{"formula": "chalcopyrite NaPN2", "sg": "I-42d", "case": "+1.5% biaxial strain in the (001) plane", "xc": "DFT (PBEsol)", "strain component in the direction normal to (001) [%]": -1.777}
{"formula": "ordered Cd₀.₅Zn₀.₅S", "sg": "#115", "case": "+1.2% equibiaxial strain in (001)", "xc": "DFT (PBEsol)", "strain component in the direction normal to (001) [%]": -1.615}
{"formula": "beta-BaCu₂S₂", "case": "+3% equibiaxial strain in (001)", "xc": "DFT (PBEsol)", "strain component in the direction normal to (001) [%]": -2.507}
{"formula": "LaAlGe", "sg": "I41md", "case": "+2.4% biaxial strain in the (001) plane", "xc": "DFT (PBEsol)", "strain component in the direction normal to (001) [%]": -1.412}